DFT results

* low-density amorphous InGaZnO<sub>4</sub> (5.53 g/cm³), O atom (neighbours Ga at 1.85 Å (which has 4 O), Ga at 1.88 Å (4 O), Zn at 2.05 Å (5 O); 2.61 Å from the defect) at interstitial H (charge -1; as H on metal; nearest metals Ga at 1.7 Å, Ga at 2.0 Å, Zn at 2.9 Å, Ga at 2.9 Å and Ga at 3.4 Å): r²SCAN (remark: not checked against measurements; a learned potential made the glass; usually not the lowest form at this charge; includes a lasting rearrangement of the glass; without the cell's charged background, about 0.2 eV higher per unit of positive charge; with the core hole its sign may differ) initial-state O 1s core-level shift (CLS) from the mean O binding energy in the defect-free film -0.30 eV, change in the atom's initial-state O 1s binding energy on introducing the defect -0.73 eV